In$_{2}$SiSe$_{3}$ in P$\bar{1}$ | HSE06 | theoretical energy band gap: 0.88 eV